First-principles data

Task: estimate the PBEsol result for ReCrS6 (P4/m) (at 20 GPa).
Answer: volumetric strain -11.68 %

Task: estimate the rev-vdW-DF2 result for Pb2Si4C3Ge3 (P3m1) (at 1.5 GPa).
Answer: volumetric strain -2.050 %

Q: What does PBE+D3(BJ) give for Ga2TeSe (P-6m2) (at 1 GPa)?
A: The volumetric strain is -3.187 %.

Q: What does PBE give for Al2Ta5C3 (R-3m) (at 8 GPa)?
A: The volumetric strain is -3.427 %.

Q: What does PBEsol give for MoNbN2 (P-6m2) (at 15 GPa)?
A: The volumetric strain is -3.892 %.

Task: estimate the PBEsol result for TiZrSe4 (P-4m2) (at 1 GPa).
Answer: volumetric strain -1.126 %

Task: estimate the PBEsol result for Ti2CaPbO6 (P4/mmm) (at 1.5 GPa).
Answer: volumetric strain -0.770 %

Q: What does rev-vdW-DF2 give for Al2SnCuS5 (P3m1) (at 2 GPa)?
A: The volumetric strain is -3.557 %.

Task: estimate the r²SCAN+rVV10 result for GaBNP (P3m1) (at 6 GPa).
Answer: volumetric strain -8.914 %

Q: What does PBEsol give for Pb2SSe (R-3m) (at 1.5 GPa)?
A: The volumetric strain is -2.461 %.

Q: What does PBEsol give for Al2YLaO6 (I-42m) (at 8 GPa)?
A: The volumetric strain is -3.537 %.

Task: estimate the PBE+D3(BJ) result for ReNbS2Te2 (P-6m2) (at 2 GPa).
Answer: volumetric strain -3.804 %

Task: estimate the PBEsol result for Bi2LiKO6 (R32) (at 12 GPa).
Answer: volumetric strain -9.216 %

Task: estimate the PBEsol result for PbZr2O3 (P-6m2) (at 9 GPa).
Answer: volumetric strain -7.904 %

Task: estimate the PBEsol result for TiTaRu2 (P4/mmm) (at 8 GPa).
Answer: volumetric strain -2.932 %

Q: What does PBEsol give for Ruddlesden–Popper Ti3La2Na2O10 (at 4 GPa)?
A: The volumetric strain is -2.831 %.